Simulation summary

Q: What does r2SCAN meta-GGA give for a Zn atom (bonded to 5 O at 1.95 to 2.49 Å) in amorphous In-Zn mixed oxide with a molar In-to-Zn ratio of 1:5 (quenched sample no. 6, free of defects) (remark: such values missed their lab check; a learned potential made the glass; the sign means little, as η is near 1)?
A: The nuclear quadrupole coupling constant C_Q of ⁶⁷Zn is 16.5 MHz and the electric field gradient asymmetry parameter is 0.92.

Q: What does r2SCAN meta-GGA give for an O atom (bonded to 3 In; to 4 In without the defect; 3.09 Å from the defect) at an O vacancy holding two H (charge 0; as two H on metals; the missing O was bonded to 1 In, 2 Ga and 1 Zn; nearest metals Ga at 1.7 Å, Zn at 1.8 Å, In at 2.2 Å, Ga at 3.1 Å and In at 3.7 Å) in amorphous In-Ga-Zn-O (In:Ga:Zn = 2:1:1) (remark: not checked against measurements; a learned potential made the glass; with the core hole its sign may differ)?
A: The initial-state O 1s core-level binding energy shift relative to the O average in the defect-free film is -0.49 eV and the initial-state O 1s core-level shift (CLS) from the same atom's binding energy in the pristine structure is -0.31 eV.

Q: What does DD-r²SCAN give for a La–Ta defect pair ($\mathrm{La_{Hf}}$–$\mathrm{Ta_{Hf}}$) in polar orthorhombic hafnia (Pca2$_{1}$, #29) (minimum-energy configuration at every charge state) (remark: the supercell may bias an open shell's anisotropy; not checked against measurements)?
A: The lowest eigenvalue of the elastic dipole tensor in charge state -3, with the Fermi level at the VBM (positive for lattice expansion) is 16.7 eV, the P$_{2}$ (principal elastic dipole components ordered P$_{1}$ ≤ P$_{2}$ ≤ P$_{3}$, positive = expansive), q = -3, E$_{F}$ = E$_{VBM}$ is 21.8 eV and the elastic dipole tensor, max. principal value (q = -3, E$_{F}$ at VBM, > 0 for expansion) is 41.1 eV.

Task: estimate the HSE06 hybrid DFT result for a Tc atom occupying a Zr lattice site in monoclinic zirconium dioxide (P2$_{1}$/c, #14) (spin-1/2 center with charge +2 and roughly C1 symmetry).
Answer: N↑ − N↓ summed over all O atoms 0.18 electrons, N↑ − N↓ summed over all Tc atoms 0.81 electrons and N↑ − N↓ summed over all Zr atoms 0.02 electrons

Q: What does r2SCAN meta-GGA give for lithium tantalate (R3c, #161) (LiNbO$_{3}$-type, equibiaxial tensile strain in the (0001) plane, relaxed along the plane normal) (remark: the structure may change to another form before the highest stress; past the first instability in r2SCAN)?
A: The dilatation (V − V$_{0}$)/V$_{0}$ at ε$_{biaxial}$ = 10.5% is 18.8 %, the dilatation (V − V$_{0}$)/V$_{0}$ at ε$_{biaxial}$ = 11% is 20.0 %, the dilatation (V − V$_{0}$)/V$_{0}$ at ε$_{biaxial}$ = 11.5% is 21.3 %, the dilatation (V − V$_{0}$)/V$_{0}$ at ε$_{biaxial}$ = 12% is 22.5 %, the dilatation (V − V$_{0}$)/V$_{0}$ at ε$_{biaxial}$ = 12.2% is 22.8 % and the dilatation (V − V$_{0}$)/V$_{0}$ at ε$_{biaxial}$ = 12.5% is 23.1 %.

Q: What does r2SCAN meta-GGA give for O solute at the fcc Al Σ5 (001) twist grain boundary (energetically preferred interstitial position, 0.80 nm² of boundary area per solute atom) (remark: this method missed its lab check)?
A: The E$_{seg}$ vs. interstitial solute in bulk Al (E$_{seg}$ < 0: segregation favored) is -0.19 eV.

Task: estimate the r²SCAN on r²SCAN+rVV10 geometries result for the reaction Hf-O + H2 → Hf-H + H-O of one molecule with one Hf-O bond in a-Hf$_{2}$Si$_{2}$O$_{5}$N$_{2}$ (for one typical 2.11 Å bond joining the target Hf (neighbors: 4 O, 2 N) to the leaving O (neighbors: 1 Si, 2 Hf, angles to this bond 97° and 100°)) (remark: barely checked against measurements; a learned potential made the glass; other bonds change too; probably about 0.2 eV too low, to judge by coupled cluster on molecules; the search is unsure in glasses with a metal; includes the molecule's move from another atom, where it may react more easily).
Answer: activation energy E$_{a}$ from the lowest-energy pre-reaction state at the bond 2.25 eV

Task: estimate the HSE06 on r²SCAN geometries result for the 108 O atoms in amorphous In-Ga mixed oxide with a molar In-to-Ga ratio of 1:5 (quenched sample no. 6, free of defects) (remark: such values missed their lab check; a learned potential made the glass).
Answer: mean abs(C_Q) of O-17 over all sites 5.42 MHz, site-averaged magnitude of the ¹⁷O NMR quadrupolar coupling C_Q (6 sites with 2 metal atoms in the first coordination shell) 5.31 MHz, site-averaged magnitude of the ¹⁷O NMR quadrupolar coupling C_Q (94 sites with 3 metal atoms in the first coordination shell) 5.59 MHz and site-averaged magnitude of the ¹⁷O NMR quadrupolar coupling C_Q (8 sites with 4 metal atoms in the first coordination shell) 3.47 MHz

Q: What does rev-vdW-DF2 give for an ordered monolayer of the thiol C11H22S (R-SH → RS* + ½ H2, R = undec-10-enyl) on clean Ta(110) (1-molecule cell, 4.35 molecules/nm²)?
A: The number of gauche defects in the tails is 0 per cell, the avg. no. of bonds to substrate is 4 per molecule and the mean bonding distance between sulfur in the molecule and tantalum in the surface is 2.59 Å.

Q: What does r²SCAN + one-dimensional multiphonon theory with HSE06 coupling give for a W–vacancy defect pair ($\mathrm{W_{In}}$–$\mathrm{V_{Ga}}$) in IGZO (P2/m, #10) (with an ordered cation distribution, In sublattice site surrounded by 6 O at 2.19 Å on average, net spin moment 1 μB when the charge is +1 and 0 μB when it is 0, in a metastable geometry when it is +1) (remark: the same atoms are lower as another defect; other routes probably dominate; such values missed their lab check badly, and real capture can be far faster)?
A: The direct MPE electron capture cross section at 300 K (initial charge +1) is 7.3e-20 cm².

Task: estimate the CCSD(T)//ωB97X-D3(BJ) result for the gas-phase dissociative ionization e⁻ + Te(NMe2) → Te + NMe2⁺ (rearranged) + 2 e⁻ (remark: not checked against measurements).
Answer: 0 K thermochemical threshold energy 7.58 eV

Task: estimate the r²SCAN+rVV10 result for the reaction Si-O + HCl → Si-Cl + H-O of one molecule with one Si-O bond in a-HfSiO$_{4}$ (TS structure for a 1.62 Å scissile bond chosen as representative, where the attacked silicon has 4 O ligands and the leaving oxygen binds 2 Si at 138° to the bond) (remark: a learned potential made the glass; other bonds change too; the attacked bond doesn't fully break).
Answer: Bader charge on Si at the site of attack 3.21 e, Bader charge q(O) of the leaving atom -1.55 e, QTAIM charge of the molecule's Cl atom -0.73 e and transferred-H Bader charge 0.67 e

Task: estimate the r2SCAN meta-GGA result for an interstitial H atom in sphalerite zinc telluride (charge -1, C2v symmetry, local vibrational mode: the highest of 4, an asymmetric Zn-H-Zn stretch).
Answer: fractional contribution of the defect's hydrogen atom to the kinetic energy of the mode 0.99 and vibration angle of the defect's H atom from a ⟨110⟩ direction 2 °

Q: What does r²SCAN with a full core hole give for an O atom (neighbours Ga at 1.90 Å (which has 4 O), In at 2.15 Å (5 O), In at 2.17 Å (5 O)) in amorphous In-Ga-Zn-O (In:Ga:Zn = 10:1:1) (no defects, quench #7, broadening = 1 eV, energy calibrated to expt. ZnO peak) (remark: such values missed their lab check; a learned potential made the glass)?
A: The O K-edge absorption onset at a cross section of 0.25 Mb is 531.48 eV, the O K-edge XAS centroid (528–548 eV) is 538.28 eV, the X-ray absorption peak energy E$_{p}$ (O K edge, 1st of 3 peaks) is 533.2 eV, the hν at the 2nd of 3 O K-edge absorption maxima is 537.2 eV and the O K-edge XANES peak position (peak 3 of 3) is 546.2 eV.

Q: What does PBEsol on rescaled r²SCAN geometries give for a freestanding 3.05 nm (112) film of Al$_{3}$Hf (I4/mmm, #139) (Al3Ti-type (D0₂₂), 13 atomic layers, at 300 K, current direction [11$\bar{1}$]) (remark: not checked against measurements)?
A: The Sharvin conductance per unit width with E$_{F}$ shifted by -0.2 eV is 15.1 G₀/nm, the Sharvin conductance per unit width with E$_{F}$ shifted by -0.1 eV is 14.1 G₀/nm, the Sharvin conductance per unit width with E$_{F}$ shifted by +0.1 eV is 12.7 G₀/nm and the Sharvin conductance per unit width with E$_{F}$ shifted by +0.2 eV is 11.8 G₀/nm.

Q: What does RPBE//rev-vdW-DF2 give for an overlayer of CH$_{3}$ on Al-terminated NiAl(100) (surface cell area 1.0 nm²) (remark: not checked against measurements)?
A: The adsorption energy per adsorbate averaged over the adlayer, 1.0 per square nanometre, negative if bound is -2.31 eV, the adsorption energy per adsorbate averaged over the adlayer, 6.0 per square nanometre, negative if bound is -2.17 eV, the adsorption energy per adsorbate averaged over the adlayer, 7.0 per square nanometre, negative if bound is -2.09 eV, the adsorption energy per adsorbate averaged over the adlayer, 8.0 per square nanometre, negative if bound is -2.01 eV, the adsorption energy per adsorbate averaged over the adlayer, 9.0 per square nanometre, negative if bound is -1.89 eV and the adsorption energy per adsorbate averaged over the adlayer, 10.0 per square nanometre, negative if bound is -1.68 eV.

Q: What does PBEsol on HSE06 geometries give for Y on Al's site next to a vacancy of Al in alpha-Al2O3 (R-3c) (charge 0, spin 1/2, about C1 symmetry, nucleus: Al with 6 O at 1.82 to 2.00 Å, 1.87 Å from the atom with the most spin) (remark: a lower, rearranged state exists; the isotropic part lacks core polarization)?
A: The isotropic ²⁷Al HFCC is -18.7 MHz and the b(²⁷Al) = (A$_{∥}$ − A$_{iso}$)/2 is 0.90 MHz.

Task: estimate the r2SCAN meta-GGA result for wurtzite Zn0.67Mg0.33O with Si on 4.17% of the cation sites and compensating vacancies on 4.17% of the cation sites (stress-free, one quasi-random Zn28Mg16Si2O48 cell) (remark: not checked against measurements).
Answer: lattice parameter a 3.242 Å and lattice parameter c 5.144 Å

Task: estimate the HISS result for a Ge dangling bond (backed by two Ge and one Si) with added NH2 near the interface of SiO2 on relaxed Si0.25Ge0.75(001) (distance from interface 2 into the Si$_{0.25}$Ge$_{0.75}$: 0.5 Å) (remark: one site in one model; the site was built around H, so may be tight; a lower structure may be missing; not checked against measurements).
Answer: ΔE$_{pass}$ vs. N$_{2}$ and H$_{2}$ molecules, Fermi level at the Si$_{0.25}$Ge$_{0.75}$ midgap (exothermic < 0) -1.39 eV and energy of passivation by NH$_{3}$ with release of 1/2 H$_{2}$ (exothermic if negative), Fermi level at mid-gap of Si$_{0.25}$Ge$_{0.75}$ -0.16 eV

Q: What does r2SCAN meta-GGA give for P42/nmc HfO$_{2}$ containing 3.12% uncompensated V_O per O site (in its most stable orientation for a coherent match to the (111) plane of the polar polymorph under 0% biaxial strain, Hf$_{32}$O$_{62}$ supercell) (remark: the same calculation in r2SCAN+rVV10 missed its lab check; the tetragonal cell has distorted in this method)?
A: The energy relative to the polar orthorhombic Pca2_1 film is 72.5 meV per formula unit.

Q: What does DFT (PBEsol) give for in-plane Pd diffusion at the Ir(111)/TiN(111) coincidence interface (Ti-terminated TiN) (coincidence-site match of 16:13 surface cells, θ = 13.9°, TiN strain 0.8%, 0.8%) (remark: the same calculation in r2SCAN missed its lab check; an idealized interface; metastable, as the host can rebuild around the defect)?
A: The vacancy-mediated migration barrier of substitutional Pd on Ir sites along [$\bar{1}$01], as an Pd–vacancy pair is 2.46 eV and the vacancy-mediated migration barrier of substitutional Pd on Ir sites along [1$\bar{2}$1], as an Pd–vacancy pair is 2.46 eV.

Task: estimate the r²SCAN-D4/SMD//B3LYP-D4 with no outer waters result for the aqueous conversion of [La(C2H3O2)(OH)(H2O)7]⁺ (capped square antiprismatic, singlet, ligand bound by 1 carboxyl O) to [La(C2H3O2)(OH)(H2O)6]⁺ (dodecahedral, singlet, ligand bound by 1 carboxyl O) (balanced by liquid water; ligand, in any protonation state: acetate) (remark: not checked against measurements).
Answer: change in standard Gibbs free energy at 25 °C 2.6 kJ mol⁻¹

Task: estimate the HSE06 on r²SCAN geometries result for Ir interstitial in a-TiSi$_{2}$O$_{6}$ (charge state 0, averaged over the lowest-energy site in each cell) (remark: not checked against measurements; a learned potential made the glass; the glass settled further in some cells).
Answer: dissolution energy with respect to a free Ir atom -2.92 eV

Q: What does r²SCAN on r²SCAN+rVV10 geometries give for 2H-MoS$_{2}$ (P63/mmc) substitutionally doped with phosphorus to 5.8×10²⁰ cm⁻³ (1.56% of the sulfur sites) (layered bulk, neutral dopants in a periodic supercell, undoped r2SCAN+rVV10 lattice parameters, without SOC) (remark: not checked against measurements)?
A: The Fermi level position below the valence band maximum is 0.285 eV and the conduction band minimum relative to the Fermi level is 1.264 eV.

Task: estimate the r²SCAN+rVV10 result for single Ca atom on free-standing monolayer 1H-WSe$_{2}$ with one Se of the top layer substituted by O (deposited from above, final relaxed position) (remark: the spin state depends on the k-mesh).
Answer: Hirshfeld spin moment of Ca 0.48 μB and total spin magnetic moment 2 μB

Task: estimate the HISS result for nitrogen on the oxygen site near the interface of a-SiO$_{2}$ on a-InGaZnO$_{4}$ (z = 0.8 Å into a-InGaZnO$_{4}$ (z = 0 at interface 1), bonding neighbors: 1 Ga, 1 In, 1 Si) (remark: one site in one model; a metastable level in HSE06; the glass itself may hold the carrier; includes a wider rearrangement of the stack; not converged with the cell's size; an unsure charge correction; the same calculation in HSE06 missed its lab check).
Answer: E$_{t}$ − E$_{v}$ (+5/+4), a-InGaZnO$_{4}$ 3.34 eV and E$_{t}$ − E$_{v}$ (+5/0), a-InGaZnO$_{4}$ 2.66 eV

Task: estimate the ωB97M-V/C-PCM//B3LYP-D4 result for the aqueous cleavage of the Si-Si bond of Si(OH)3-Si(GeH3)3 (a cluster model of SiGe) by HF (3 further explicit waters, etchant at 1 mol/L, associative path) (remark: this method missed its lab check).
Answer: Gibbs free energy barrier at 25 °C (largest rise from the reactants or any preceding minimum) 67.5 kJ mol⁻¹ and log10 of the reaction rate per bond in 1/s from the Eyring equation at 25 °C with 1 M etchant 1.0

Q: What does PBE0-D3(BJ) on r²SCAN+rVV10 geometries give for the reaction Si-O + CH3OH → Si-OCH3 + H-O of one molecule with one Si-O bond in Si$_{30}$C$_{10}$O$_{55}$H$_{30}$ model of organosilicate glass (SiCOH) with a methyl-to-silicon ratio of 1:3 (bond with min. E$_{TS}$ among those tested) (remark: barely checked against measurements; the glass is a bond-switching model; probably about 0.2 eV too low, to judge by coupled cluster on molecules)?
A: The activation energy E$_{a}$ from the lowest-energy pre-reaction state at the bond is 0.91 eV.

Task: estimate the HSE06 hybrid DFT result for a Cd atom occupying an In lattice site in bixbyite indium(III) oxide (charge 0, spin 1/2, on the In site with 6 O at a mean 2.19 Å, about C2 symmetry, nucleus: In with 6 O at 2.13 to 2.23 Å, 2.22 Å from the atom with the most spin, mean of 2 alike).
Answer: ¹¹⁵In nuclear quadrupole coupling constant 124 MHz, asymmetry parameter η 0.71, spin-up minus spin-down electron count in the atom's Voronoi cell -0.002 electrons, s-orbital spin population in the atom's PAW sphere -0.003 electrons, local p-channel spin population (PAW-sphere projection) -0.002 electrons and d-orbital spin population in the atom's PAW sphere 0.001 electrons

Q: What does HSE06 hybrid DFT give for an Er atom occupying a Te lattice site in α-tellurium dioxide (P4$_{1}$2$_{1}$2, #92)?
A: The nearest-neighbor Er-O distance (charge state +3) is 2.21 Å, the Er off-site displacement, q = +3 is 1.01 Å, the nearest-neighbor Er-O distance (charge state +2) is 2.24 Å, the Er off-site displacement, q = +2 is 0.92 Å, the nearest-neighbor Er-O distance (charge state +1) is 2.20 Å and the Er off-site displacement, q = +1 is 0.64 Å.

Task: estimate the optB88-vdW//rev-vdW-DF2 result for the reaction RhCl(CO)2* + Si* → Rh(CO)2* + SiCl* on Rh(100) (remark: the same calculation in rev-vdW-DF2 missed its lab check; a lower path, on which other bonds change too, may exist).
Answer: activation energy relative to the separately adsorbed reactants 0.76 eV

Task: estimate the HSE06 hybrid DFT result for a Pd atom occupying a Ga lattice site in ordered Ga$_{0.125}$Al$_{0.875}$N (Cm, #8) (ordered alloy).
Answer: PL band width W(300 K) for electron capture by the 0 state 0.53 eV